Relaxed structures from a DFT study of interstitial Fe in HfZrO4 (P-1)

They can include metastable forms and reference structures, such as a clean host or a free molecule. Learned potentials proposed many of the starting structures, and made any amorphous part.

A periodic cell (FeHf12O48Zr12, charge +4, net moment 4 μB), relaxed in DD-RSH-CAM with forces of up to 0.14 eV/Å left:
73
Lattice="-6.0065 5.1987 -5.2178 -6.0416 -5.2094 -5.2139 -3.3502 0.0228 10.493" pbc="T T T"
O -8.607 -0.878 -7.085
Zr -10.354 0.077 -6.696
Hf -7.462 -2.385 -6.351
O -9.054 1.782 -6.209
Hf -7.002 2.87 -6.052
O -10.951 -1.31 -5.294
O -6.379 -3.97 -5.171
O -11.298 1.257 -5.103
O -6.188 1.273 -5.068
O -8.127 -1.738 -4.448
O -8.071 3.487 -4.449
Hf -5.001 -2.811 -4.285
Hf -9.839 -2.833 -4.091
Hf -9.841 2.441 -4.099
Zr -12.043 -0.222 -3.665
Zr -6.976 -0.223 -3.681
O -8.629 0.914 -3.445
O -5.338 -1.402 -2.736
O -10.474 -1.342 -2.707
O -5.325 3.837 -2.66
O -5.844 -3.904 -2.517
O -5.763 1.308 -2.459
O -10.916 1.363 -2.47
O -2.505 -1.141 -1.881
O -7.649 -0.882 -1.826
O -12.751 -0.844 -1.767
O -7.672 4.283 -1.797
Zr -9.361 0.21 -1.507
Zr -4.292 0.207 -1.487
Zr -14.433 0.26 -1.508
Hf -6.476 -2.395 -1.072
Hf -6.485 2.78 -1.045
O -3.068 1.663 -0.8
O -8.158 -3.493 -0.745
O -8.192 1.709 -0.741
O -10.016 -1.262 -0.095
O -4.886 -1.278 -0.108
O -10.505 1.267 0.14
O -5.377 1.249 0.153
O -7.193 -1.681 0.813
O -7.215 3.499 0.821
O -12.3 -1.715 0.866
Hf -8.888 -2.774 1.104
Hf -8.913 2.438 1.108
Zr -11.087 -0.264 1.51
Zr -6.042 -0.185 1.563
Zr -0.924 -0.203 1.605
O -7.706 -4.26 1.873
O -7.825 0.891 1.917
O -2.612 0.891 1.866
O -12.883 1.015 1.874
O -9.603 -1.275 2.528
O -4.489 -1.34 2.514
Fe -12.157 2.462 2.616
O -9.487 3.953 2.607
O -10.059 -3.82 2.735
O -10.291 1.562 2.723
O -4.925 1.349 2.762
O -6.747 -0.86 3.546
Zr -3.342 0.24 3.732
Zr -8.394 0.207 3.769
Hf -5.554 2.834 4.143
Hf -5.551 -2.441 4.154
O -7.328 -3.409 4.508
O -7.288 1.766 4.503
O -9.204 -1.256 5.129
O -4.084 -1.255 5.176
O -8.97 4.024 5.286
O -4.429 1.306 5.357
O -6.304 -1.85 6.271
Hf -7.915 2.38 6.441
Zr -5.003 -0.08 6.781
O -6.774 0.837 7.129

A periodic cell (FeHf12O48Zr12, charge +3, net moment 3 μB), relaxed in DD-RSH-CAM with forces of up to 0.15 eV/Å left:
73
Lattice="-6.0065 5.1987 -5.2178 -6.0416 -5.2094 -5.2139 -3.3502 0.0228 10.493" pbc="T T T"
O -8.597 -0.872 -7.066
Zr -10.342 0.105 -6.713
Hf -7.449 -2.388 -6.355
O -9.05 1.808 -6.188
O -10.947 -1.299 -5.302
O -6.371 -3.979 -5.171
O -11.306 1.257 -5.106
O -6.187 1.272 -5.058
O -8.111 -1.737 -4.44
O -8.058 3.458 -4.437
Hf -4.973 -2.832 -4.292
Hf -9.829 -2.827 -4.092
Hf -9.825 2.431 -4.106
Zr -12.045 -0.222 -3.668
Zr -6.959 -0.22 -3.679
O -8.633 0.898 -3.442
O -5.326 -1.391 -2.734
O -10.478 -1.341 -2.704
O -5.321 3.853 -2.678
O -5.84 -3.889 -2.524
O -5.775 1.328 -2.458
O -10.921 1.359 -2.454
O -2.529 -1.027 -1.832
O -12.774 -0.871 -1.786
O -7.648 -0.883 -1.822
O -7.66 4.287 -1.802
Zr -14.456 0.237 -1.507
Zr -9.358 0.217 -1.501
Zr -4.282 0.241 -1.478
Hf -6.481 -2.392 -1.07
Hf -6.484 2.79 -1.041
O -8.164 -3.495 -0.754
O -3.066 1.693 -0.791
O -8.186 1.707 -0.742
O -10.019 -1.251 -0.095
O -4.887 -1.275 -0.112
O -10.495 1.283 0.177
O -5.363 1.26 0.16
O -7.196 -1.698 0.807
O -7.218 3.504 0.819
O -12.316 -1.685 0.856
Hf -8.898 -2.782 1.106
Hf -8.901 2.401 1.134
Zr -11.1 -0.233 1.542
Zr -6.025 -0.208 1.566
Zr -0.926 -0.228 1.572
O -7.723 -4.279 1.866
O -7.735 0.891 1.887
O -2.608 0.881 1.851
O -12.853 1.035 1.896
O -9.607 -1.319 2.523
O -4.462 -1.35 2.518
O -9.542 3.898 2.589
O -10.062 -3.845 2.743
Fe -12.369 2.614 2.67
O -10.058 1.4 2.798
O -4.904 1.35 2.769
O -6.75 -0.888 3.507
Zr -8.424 0.229 3.743
Zr -3.337 0.231 3.733
Hf -5.558 -2.422 4.17
Hf -5.554 2.836 4.156
Hf -10.409 2.841 4.357
O -7.325 -3.449 4.501
O -7.272 1.746 4.505
O -9.196 -1.263 5.123
O -4.076 -1.248 5.171
O -9.011 3.988 5.236
O -4.436 1.307 5.367
O -6.332 -1.8 6.252
Hf -7.934 2.397 6.419
Zr -5.041 -0.096 6.778
O -6.786 0.88 7.13

A periodic cell (FeHf12O48Zr12, charge +2, net moment 2 μB), relaxed in DD-RSH-CAM:
73
Lattice="-6.0065 5.1987 -5.2178 -6.0416 -5.2094 -5.2139 -3.3502 0.0228 10.493" pbc="T T T"
O -8.588 -0.887 -7.058
Zr -10.317 0.133 -6.713
Hf -7.423 -2.389 -6.345
O -9.044 1.772 -6.103
Hf -7.122 2.814 -6.15
O -10.942 -1.294 -5.303
O -6.349 -3.975 -5.157
O -11.329 1.257 -5.097
O -6.2 1.271 -5.058
O -8.11 -1.73 -4.434
O -8.059 3.462 -4.408
Hf -9.826 -2.824 -4.092
Hf -9.814 2.411 -4.112
Zr -12.047 -0.221 -3.668
Zr -6.948 -0.222 -3.679
O -8.629 0.894 -3.413
O -5.344 -1.372 -2.741
O -10.481 -1.342 -2.704
O -5.322 3.856 -2.684
O -5.838 -3.881 -2.51
O -5.775 1.332 -2.456
O -10.927 1.355 -2.451
O -2.51 -0.955 -1.812
O -12.781 -0.876 -1.785
O -7.654 -0.885 -1.816
O -7.649 4.303 -1.79
Zr -14.47 0.232 -1.505
Zr -9.363 0.221 -1.497
Zr -4.254 0.235 -1.484
Hf -6.477 -2.389 -1.072
Hf -6.474 2.796 -1.047
O -8.173 -3.485 -0.758
O -3.059 1.707 -0.785
O -8.182 1.709 -0.743
O -10.029 -1.252 -0.094
O -4.889 -1.276 -0.113
O -10.493 1.285 0.177
O -5.354 1.261 0.159
O -12.324 -1.699 0.85
O -7.201 -1.7 0.808
O -7.209 3.494 0.823
Hf -8.909 -2.787 1.112
Hf -8.906 2.399 1.137
Zr -11.129 -0.226 1.549
Zr -6.02 -0.212 1.561
Zr -0.913 -0.223 1.57
O -7.734 -4.294 1.855
O -7.729 0.894 1.881
O -2.601 0.886 1.85
O -12.873 0.963 1.876
O -9.607 -1.323 2.521
O -4.456 -1.346 2.515
O -9.544 3.89 2.575
O -10.061 -3.847 2.748
Fe -12.368 2.614 2.669
O -10.04 1.381 2.805
O -4.902 1.35 2.768
O -6.754 -0.884 3.478
Zr -8.435 0.23 3.744
Zr -3.336 0.231 3.732
Hf -5.569 -2.402 4.177
Hf -5.557 2.833 4.157
O -7.325 -3.452 4.472
O -7.274 1.739 4.498
O -9.183 -1.262 5.123
O -4.054 -1.248 5.162
O -9.033 3.984 5.223
O -4.44 1.303 5.367
Hf -8.26 -2.805 6.215
O -6.338 -1.764 6.167
Hf -7.96 2.398 6.41
Zr -5.065 -0.124 6.778
O -6.795 0.895 7.122

A periodic cell (FeHf12O48Zr12, charge +1, net moment 3 μB), relaxed in DD-RSH-CAM with forces of up to 0.30 eV/Å left:
73
Lattice="-6.0065 5.1987 -5.2178 -6.0416 -5.2094 -5.2139 -3.3502 0.0228 10.493" pbc="T T T"
O -8.564 -0.911 -7.053
Zr -10.248 0.217 -6.722
Hf -7.396 -2.407 -6.291
Hf -7.323 2.779 -6.262
O -9.047 1.692 -5.974
O -10.93 -1.279 -5.329
O -6.235 -3.938 -5.076
O -11.372 1.269 -5.074
O -6.246 1.269 -5.101
O -8.14 -1.726 -4.426
O -8.089 3.483 -4.407
Hf -9.835 -2.833 -4.113
Hf -9.791 2.378 -4.116
Zr -12.055 -0.215 -3.692
Zr -6.918 -0.239 -3.707
O -8.594 0.891 -3.374
O -10.477 -1.352 -2.717
O -5.337 -1.343 -2.734
O -5.333 3.854 -2.724
O -5.815 -3.862 -2.466
O -10.897 1.324 -2.474
O -5.761 1.341 -2.49
O -7.643 -0.909 -1.818
O -2.511 -0.919 -1.788
O -12.744 -0.827 -1.781
O -7.635 4.312 -1.795
Zr -9.318 0.213 -1.5
Zr -4.24 0.201 -1.518
Zr -14.439 0.231 -1.421
Hf -6.472 -2.404 -1.069
Hf -11.571 -2.308 -1.08
Hf -6.443 2.814 -1.072
O -8.153 1.712 -0.76
O -3.042 1.682 -0.78
O -8.206 -3.491 -0.746
O -10.026 -1.256 -0.093
O -4.913 -1.275 -0.113
O -10.472 1.276 0.142
O -5.353 1.258 0.137
O -12.364 -1.683 0.811
O -7.226 -1.721 0.81
O -7.189 3.479 0.819
Hf -8.928 -2.808 1.116
Hf -8.892 2.38 1.122
Zr -6.028 -0.228 1.526
Zr -0.893 -0.212 1.535
Zr -11.187 -0.202 1.555
O -7.748 0.856 1.842
O -7.754 -4.305 1.865
O -12.862 0.932 1.888
O -2.606 0.892 1.852
O -4.465 -1.354 2.522
O -9.627 -1.349 2.516
O -9.485 3.83 2.607
O -10.021 -3.866 2.821
O -4.935 1.328 2.786
O -10.097 1.372 2.75
O -6.784 -0.953 3.422
Zr -8.596 0.197 3.682
Zr -3.322 0.212 3.727
Hf -5.514 -2.463 4.162
O -7.304 1.835 4.39
O -7.25 -3.482 4.508
Fe -6.433 0.161 5.001
O -9.204 -1.285 5.139
O -4.001 -1.262 5.165
O -9.12 3.954 5.185
O -4.524 1.274 5.392
O -6.321 -1.631 6.022
Hf -8.04 -2.786 6.364
Hf -8.034 2.433 6.359
Zr -4.981 -0.219 6.979
O -6.784 0.903 7.048

A periodic cell (FeHf12O48Zr12, net moment 2 μB), relaxed in DD-RSH-CAM with forces of up to 0.15 eV/Å left:
73
Lattice="-6.0065 5.1987 -5.2178 -6.0416 -5.2094 -5.2139 -3.3502 0.0228 10.493" pbc="T T T"
O -8.638 -0.879 -6.978
Zr -10.446 0.254 -6.881
Hf -7.398 -2.41 -6.317
Hf -7.384 2.801 -6.306
O -9.086 1.633 -5.957
O -10.903 -1.301 -5.365
O -6.296 -3.947 -5.163
O -11.588 1.356 -5.195
O -6.199 1.308 -5.105
Fe -9.101 -0.208 -4.84
O -8.171 3.482 -4.462
O -8.11 -1.859 -4.355
Hf -9.93 2.405 -4.152
Zr -12.016 -0.159 -3.72
Zr -6.832 -0.152 -3.637
O -8.587 1.002 -3.341
O -10.43 -1.306 -2.773
O -5.399 3.89 -2.782
O -5.313 -1.367 -2.705
O -5.956 -3.813 -2.597
O -10.972 1.368 -2.472
O -5.774 1.383 -2.468
O -12.783 -0.869 -1.825
O -2.558 -0.92 -1.847
O -7.679 -0.809 -1.805
O -7.67 4.33 -1.822
Zr -14.508 0.232 -1.521
Zr -4.246 0.207 -1.514
Zr -9.385 0.256 -1.481
Hf -6.543 -2.361 -1.113
Hf -6.492 2.84 -1.075
O -8.284 -3.429 -0.819
O -8.19 1.741 -0.753
O -3.06 1.687 -0.785
O -4.954 -1.26 -0.109
O -10.086 -1.229 -0.104
O -5.404 1.254 0.133
O -10.502 1.302 0.167
O -12.377 -1.664 0.832
O -7.297 -1.665 0.78
O -7.201 3.519 0.785
Hf -8.98 -2.799 1.107
Hf -3.847 2.298 1.116
Hf -8.925 2.432 1.115
Zr -6.101 -0.215 1.533
Zr -0.97 -0.226 1.455
Zr -11.19 -0.169 1.572
O -7.775 -4.269 1.832
O -2.689 0.809 1.806
O -7.771 0.931 1.868
O -12.901 0.952 1.857
O -9.666 -1.317 2.522
O -4.536 -1.321 2.509
O -9.596 3.884 2.507
O -10.089 -3.84 2.757
O -10.085 1.36 2.786
O -4.947 1.377 2.76
O -6.835 -0.879 3.415
Zr -3.374 0.224 3.721
Zr -8.505 0.257 3.75
Hf -5.626 -2.356 4.157
Hf -5.588 2.855 4.15
O -7.32 -3.475 4.456
O -7.276 1.747 4.472
O -9.171 -1.253 5.13
O -4.046 -1.25 5.116
O -9.177 3.955 5.115
O -4.5 1.291 5.372
O -6.375 -1.673 6.015
Hf -8.107 -2.769 6.304
Hf -8.022 2.43 6.343
Zr -5.171 -0.2 6.765
O -6.859 0.916 7.086

A periodic cell (FeHf12O48Zr12, charge -1, net moment 1 μB), relaxed in DD-RSH-CAM with forces of up to 0.15 eV/Å left:
73
Lattice="-6.0065 5.1987 -5.2178 -6.0416 -5.2094 -5.2139 -3.3502 0.0228 10.493" pbc="T T T"
O -8.563 -0.847 -7.038
Zr -10.252 0.259 -6.678
Hf -7.404 -2.389 -6.336
Hf -7.36 2.826 -6.277
O -9.05 1.704 -5.934
O -10.964 -1.247 -5.309
O -6.439 -3.843 -5.164
O -6.282 1.232 -5.078
O -11.374 1.289 -5.042
O -8.181 -1.68 -4.449
O -8.118 3.507 -4.419
Hf -9.857 -2.804 -4.112
Hf -9.804 2.404 -4.082
Zr -6.965 -0.255 -3.682
Zr -12.068 -0.202 -3.648
O -8.634 0.908 -3.341
O -5.403 -1.373 -2.723
O -10.507 -1.33 -2.7
O -5.303 3.82 -2.731
O -5.821 1.311 -2.453
O -5.85 -3.87 -2.417
O -10.946 1.354 -2.436
O -12.814 -0.888 -1.755
O -7.702 -0.909 -1.801
O -2.542 -0.908 -1.812
O -7.651 4.314 -1.801
Zr -9.382 0.236 -1.47
Zr -4.246 0.19 -1.492
Hf -6.496 -2.383 -1.057
Hf -6.465 2.827 -1.066
O -8.159 1.722 -0.75
O -3.107 1.739 -0.813
O -8.197 -3.49 -0.743
O -10.048 -1.257 -0.093
O -4.926 -1.267 -0.1
O -10.463 1.319 0.152
O -5.378 1.28 0.155
O -7.245 -1.693 0.822
O -7.211 3.509 0.82
O -12.318 -1.886 0.91
Fe -13.634 -0.408 0.904
Hf -8.969 -2.806 1.127
Hf -8.917 2.419 1.127
Zr -0.883 -0.173 1.534
Zr -6.059 -0.201 1.55
Zr -11.076 -0.149 1.606
O -7.75 -4.279 1.847
O -7.758 0.901 1.85
O -2.619 0.954 1.858
O -12.819 1.044 1.989
O -4.475 -1.322 2.514
O -9.6 3.884 2.525
O -9.529 -1.365 2.578
O -10.137 -3.83 2.72
O -10.018 1.394 2.809
O -4.934 1.368 2.762
O -6.747 -0.812 3.44
Zr -8.532 -4.929 3.723
Zr -3.346 0.243 3.717
Zr -8.493 0.214 3.75
Hf -5.605 -2.352 4.17
Hf -5.584 2.815 4.179
O -7.369 -3.309 4.372
O -7.308 1.706 4.485
O -4.011 -1.243 5.135
O -9.194 -1.238 5.165
O -9.145 3.913 5.157
O -4.472 1.272 5.352
O -6.345 -1.703 6.042
Hf -8.108 -2.822 6.292
Hf -8.058 2.254 6.392
Zr -5.145 -0.224 6.77
O -6.889 0.798 7.098

A periodic cell (FeHf12O48Zr12, charge -2), relaxed in DD-RSH-CAM with forces of up to 0.18 eV/Å left:
73
Lattice="-6.0065 5.1987 -5.2178 -6.0416 -5.2094 -5.2139 -3.3502 0.0228 10.493" pbc="T T T"
O -8.579 -0.86 -7.033
Zr -10.255 0.25 -6.667
Hf -7.403 -2.398 -6.363
Hf -7.339 2.832 -6.266
O -9.037 1.717 -5.938
O -10.974 -1.249 -5.301
O -6.526 -3.82 -5.174
O -6.282 1.229 -5.081
O -11.348 1.298 -5.035
O -8.192 -1.671 -4.458
O -8.087 3.506 -4.425
Hf -9.848 -2.807 -4.116
Hf -9.775 2.409 -4.084
Zr -6.95 -0.28 -3.69
Zr -12.068 -0.217 -3.668
O -8.625 0.907 -3.344
O -5.414 -1.381 -2.723
O -10.482 -1.33 -2.707
O -5.279 3.811 -2.688
O -5.824 1.305 -2.469
O -5.87 -3.867 -2.361
O -10.938 1.353 -2.43
O -12.812 -0.978 -1.87
O -7.71 -0.916 -1.802
O -2.545 -0.908 -1.805
O -7.652 4.316 -1.8
Zr -9.389 0.228 -1.477
Zr -4.248 0.186 -1.507
Zr -14.405 0.25 -1.39
Hf -6.478 2.827 -1.07
Hf -6.484 -2.373 -1.049
O -8.173 1.712 -0.758
O -3.133 1.749 -0.829
O -8.196 -3.481 -0.724
O -10.08 -1.257 -0.097
O -4.917 -1.258 -0.092
O -10.482 1.312 0.163
O -5.386 1.282 0.152
O -7.242 -1.681 0.836
O -7.229 3.505 0.786
O -12.353 -1.821 0.924
Fe -13.73 -0.37 1.025
Hf -8.935 2.413 1.134
Hf -8.956 -2.828 1.157
Zr -0.818 -0.132 1.528
Zr -11.193 -0.169 1.563
Zr -6.053 -0.19 1.553
O -7.72 -4.289 1.836
O -7.748 0.92 1.854
O -2.617 0.974 1.869
O -12.796 1.012 2.024
O -9.589 -1.322 2.524
O -4.467 -1.315 2.516
O -9.605 3.852 2.551
O -10.108 -3.833 2.718
O -10.033 1.363 2.799
O -4.933 1.377 2.766
O -6.728 -0.767 3.447
Zr -8.504 0.216 3.745
Zr -3.323 0.253 3.713
O -7.432 -3.18 4.248
Hf -5.605 -2.331 4.168
Hf -5.583 2.815 4.179
O -7.306 1.704 4.503
O -9.21 -1.23 5.135
O -3.996 -1.237 5.136
O -9.068 3.882 5.203
O -4.473 1.275 5.366
O -6.308 -1.746 6.048
Hf -8.117 -2.942 6.232
Hf -8.063 2.271 6.393
Zr -5.128 -0.242 6.789
O -6.874 0.804 7.091

A periodic cell (FeHf12O48Zr12, charge -2, net moment 2 μB), relaxed in DD-RSH-CAM with forces of up to 0.11 eV/Å left:
73
Lattice="-6.0065 5.1987 -5.2178 -6.0416 -5.2094 -5.2139 -3.3502 0.0228 10.493" pbc="T T T"
O -8.56 -0.845 -7.031
Zr -10.245 0.269 -6.686
Hf -7.403 -2.393 -6.351
Hf -7.381 2.814 -6.289
O -9.044 1.688 -5.878
O -10.972 -1.251 -5.305
O -6.527 -3.832 -5.178
O -6.284 1.205 -5.08
O -11.378 1.296 -5.033
O -8.196 -1.672 -4.453
O -8.127 3.517 -4.421
Hf -9.858 -2.802 -4.12
Hf -9.792 2.399 -4.07
Zr -6.952 -0.281 -3.684
Zr -12.072 -0.201 -3.647
O -8.623 0.908 -3.32
O -5.419 -1.383 -2.712
O -10.505 -1.327 -2.697
O -5.296 3.812 -2.728
O -5.828 1.314 -2.459
O -5.862 -3.879 -2.404
O -10.945 1.352 -2.428
O -12.81 -0.902 -1.764
O -7.71 -0.92 -1.793
O -2.559 -0.91 -1.824
O -7.644 4.314 -1.805
Zr -9.379 0.234 -1.466
Zr -4.256 0.186 -1.508
Zr -14.523 0.262 -1.434
Hf -6.485 -2.385 -1.058
Hf -6.467 2.833 -1.07
O -3.136 1.753 -0.834
O -8.194 -3.488 -0.737
O -8.157 1.722 -0.748
O -10.05 -1.254 -0.088
O -4.924 -1.265 -0.1
O -10.462 1.327 0.155
O -5.388 1.279 0.154
O -7.24 -1.694 0.832
O -7.215 3.507 0.818
O -12.313 -1.88 0.928
Fe -13.604 -0.382 0.957
Hf -8.961 -2.82 1.141
Hf -8.92 2.42 1.132
Zr -6.058 -0.196 1.546
Zr -0.85 -0.161 1.509
Zr -11.085 -0.131 1.614
O -7.752 -4.297 1.842
O -7.755 0.901 1.845
O -2.619 0.963 1.852
O -12.729 1.13 2.1
O -4.475 -1.318 2.515
O -9.618 3.871 2.52
O -9.532 -1.361 2.567
O -10.137 -3.836 2.714
O -9.998 1.383 2.814
O -4.929 1.378 2.76
O -6.725 -0.773 3.447
Zr -3.331 0.249 3.705
Zr -8.493 0.205 3.761
Hf -5.604 -2.335 4.16
Hf -5.579 2.818 4.186
O -7.406 -3.233 4.277
O -7.309 1.714 4.482
O -3.994 -1.236 5.124
O -9.184 3.833 5.144
O -9.2 -1.249 5.157
O -4.472 1.276 5.348
O -6.324 -1.718 6.021
Hf -8.083 -2.91 6.237
Hf -8.074 2.267 6.378
Zr -5.149 -0.229 6.764
O -6.902 0.788 7.078

A periodic cell (FeHf12O48Zr12, charge +2, net moment 4 μB), relaxed in DD-RSH-CAM:
73
Lattice="-6.0065 5.1987 -5.2178 -6.0416 -5.2094 -5.2139 -3.3502 0.0228 10.493" pbc="T T T"
O -8.589 -0.885 -7.061
Zr -10.32 0.125 -6.711
Hf -7.431 -2.385 -6.35
O -9.044 1.742 -6.057
Hf -7.122 2.82 -6.131
O -10.943 -1.293 -5.302
O -6.351 -3.974 -5.162
O -11.342 1.252 -5.092
O -6.194 1.271 -5.056
O -8.106 -1.728 -4.431
O -8.052 3.462 -4.392
Hf -9.825 -2.82 -4.09
Hf -9.814 2.398 -4.109
Zr -12.052 -0.223 -3.666
Zr -6.939 -0.225 -3.67
O -8.616 0.891 -3.399
O -5.303 -1.388 -2.735
O -10.481 -1.34 -2.703
O -5.323 3.845 -2.679
O -5.829 -3.878 -2.511
O -5.773 1.324 -2.454
O -10.921 1.354 -2.454
O -12.783 -0.876 -1.782
O -7.641 -0.887 -1.813
O -2.487 -0.915 -1.776
O -7.645 4.304 -1.786
Zr -14.475 0.229 -1.512
Zr -9.36 0.22 -1.494
Zr -4.244 0.237 -1.475
Hf -6.47 -2.394 -1.068
Hf -6.474 2.793 -1.045
O -8.171 -3.484 -0.758
O -3.067 1.724 -0.783
O -8.18 1.709 -0.741
O -10.028 -1.255 -0.096
O -4.886 -1.277 -0.109
O -10.497 1.286 0.173
O -5.355 1.264 0.16
O -12.316 -1.717 0.848
O -7.203 -1.7 0.806
O -7.211 3.492 0.823
Hf -8.909 -2.784 1.11
Hf -8.912 2.403 1.133
Zr -11.139 -0.229 1.539
Zr -6.023 -0.211 1.559
Zr -0.907 -0.219 1.578
O -12.896 0.922 1.839
O -2.599 0.886 1.847
O -7.738 -4.295 1.851
O -7.743 0.896 1.878
O -9.61 -1.315 2.519
O -4.462 -1.345 2.519
O -9.553 3.887 2.576
O -10.06 -3.836 2.744
Fe -12.366 2.613 2.669
O -4.902 1.349 2.767
O -10.083 1.397 2.799
O -6.766 -0.881 3.464
Zr -8.444 0.233 3.735
Zr -3.331 0.233 3.731
Hf -5.568 -2.389 4.173
Hf -5.558 2.829 4.154
O -7.33 -3.452 4.456
O -7.277 1.738 4.496
O -9.189 -1.262 5.121
O -4.041 -1.244 5.156
O -9.031 3.983 5.228
O -4.44 1.302 5.367
O -6.339 -1.733 6.121
Hf -8.26 -2.81 6.197
Hf -7.952 2.394 6.415
Zr -5.063 -0.116 6.776
O -6.793 0.894 7.126

A periodic cell (FeHf12O48Zr12, charge +1, net moment 1 μB), relaxed in DD-RSH-CAM with forces of up to 0.14 eV/Å left:
73
Lattice="-6.0065 5.1987 -5.2178 -6.0416 -5.2094 -5.2139 -3.3502 0.0228 10.493" pbc="T T T"
O -8.543 -0.902 -7.053
Zr -10.241 0.212 -6.717
Hf -7.383 -2.405 -6.294
Hf -7.344 2.802 -6.286
O -9.058 1.711 -5.994
O -10.921 -1.279 -5.329
O -6.244 -3.95 -5.084
O -11.363 1.268 -5.071
O -6.258 1.269 -5.128
O -8.122 -1.727 -4.43
O -8.092 3.488 -4.417
Hf -9.825 -2.823 -4.115
Hf -9.8 2.385 -4.114
Zr -12.044 -0.223 -3.684
Zr -6.925 -0.23 -3.705
O -8.606 0.889 -3.384
O -10.474 -1.351 -2.714
O -5.331 -1.343 -2.741
O -5.336 3.856 -2.724
O -5.804 -3.859 -2.468
O -10.906 1.342 -2.463
O -5.76 1.34 -2.499
O -12.759 -0.882 -1.779
O -7.638 -0.898 -1.817
O -2.489 -0.881 -1.812
O -7.637 4.309 -1.801
Zr -9.332 0.216 -1.501
Zr -4.222 0.197 -1.515
Zr -14.437 0.222 -1.436
Hf -6.453 -2.387 -1.068
Hf -6.442 2.814 -1.072
O -8.156 -3.483 -0.753
O -8.151 1.712 -0.769
O -3.039 1.7 -0.796
O -10.034 -1.26 -0.099
O -4.889 -1.266 -0.11
O -10.475 1.279 0.133
O -5.346 1.265 0.141
O -12.366 -1.709 0.816
O -7.196 -1.702 0.828
O -7.184 3.486 0.808
Hf -8.895 -2.803 1.111
Hf -8.898 2.394 1.101
Zr -11.195 -0.211 1.53
Zr -6.014 -0.198 1.546
Zr -0.903 -0.216 1.533
O -7.747 0.879 1.843
O -2.597 0.898 1.849
O -7.736 -4.308 1.87
O -12.875 0.894 1.872
O -9.61 -1.333 2.506
O -4.476 -1.341 2.531
O -9.49 3.841 2.578
O -10.103 1.381 2.729
O -10.017 -3.855 2.805
O -4.905 1.343 2.772
O -6.782 -0.867 3.488
Zr -8.627 0.213 3.632
Zr -3.312 0.23 3.737
Hf -5.53 -2.416 4.175
Hf -5.529 2.847 4.152
O -7.261 -3.477 4.494
O -7.272 1.726 4.45
O -9.171 -1.272 5.135
O -3.977 -1.27 5.161
O -9.118 3.943 5.172
Fe -6.792 0.011 5.262
O -4.415 1.293 5.39
O -6.314 -1.703 6.074
Hf -8.056 2.439 6.349
Hf -8.057 -2.825 6.372
Zr -4.96 -0.19 6.891
O -6.804 0.89 7.036

A periodic cell (FeHf12O48Zr12, charge +1, net moment 3 μB), relaxed in DD-RSH-CAM with forces of up to 0.18 eV/Å left:
73
Lattice="-6.0065 5.1987 -5.2178 -6.0416 -5.2094 -5.2139 -3.3502 0.0228 10.493" pbc="T T T"
O -8.538 -0.898 -7.051
Zr -10.24 0.209 -6.715
Hf -7.377 -2.404 -6.291
Hf -7.342 2.8 -6.276
O -9.06 1.714 -5.997
O -10.919 -1.279 -5.327
O -6.243 -3.948 -5.08
O -11.365 1.268 -5.073
O -6.264 1.274 -5.129
O -8.108 -1.725 -4.429
O -8.092 3.487 -4.41
Hf -9.821 -2.823 -4.112
Hf -9.8 2.383 -4.115
Zr -12.045 -0.221 -3.686
Zr -6.913 -0.228 -3.707
O -8.602 0.887 -3.388
O -10.473 -1.35 -2.717
O -5.323 -1.339 -2.739
O -5.339 3.86 -2.718
O -5.805 -3.859 -2.465
O -10.903 1.338 -2.468
O -5.762 1.342 -2.498
O -12.75 -0.87 -1.781
O -7.636 -0.898 -1.823
O -2.482 -0.878 -1.794
O -7.64 4.312 -1.797
Zr -9.328 0.211 -1.507
Zr -4.217 0.209 -1.509
Zr -14.426 0.225 -1.425
Hf -6.456 -2.387 -1.07
Hf -6.442 2.815 -1.071
O -8.17 -3.485 -0.754
O -8.15 1.712 -0.776
O -3.03 1.703 -0.779
O -10.035 -1.262 -0.104
O -4.891 -1.265 -0.11
O -10.474 1.272 0.124
O -5.344 1.264 0.141
O -12.372 -1.706 0.807
O -7.205 -1.704 0.811
O -7.183 3.484 0.81
Hf -8.9 -2.804 1.108
Hf -8.9 2.396 1.09
Zr -11.207 -0.214 1.519
Zr -6.019 -0.21 1.54
Zr -0.906 -0.212 1.539
O -7.753 0.876 1.825
O -7.74 -4.312 1.869
O -12.884 0.882 1.873
O -2.6 0.898 1.854
O -9.629 -1.335 2.495
O -4.473 -1.343 2.53
O -9.476 3.836 2.59
O -10.117 1.386 2.717
O -9.998 -3.853 2.816
O -4.913 1.339 2.77
O -6.817 -0.922 3.433
Zr -8.642 0.215 3.602
Zr -3.323 0.227 3.738
Hf -5.531 2.85 4.145
Hf -5.528 -2.424 4.168
O -7.284 1.742 4.432
O -7.256 -3.48 4.503
O -9.144 -1.268 5.131
O -3.971 -1.275 5.162
O -9.119 3.949 5.182
Fe -6.792 0.012 5.262
O -4.442 1.29 5.394
O -6.303 -1.72 6.092
Hf -8.055 -2.828 6.379
Hf -8.058 2.447 6.356
Zr -4.946 -0.191 6.921
O -6.77 0.946 7.092
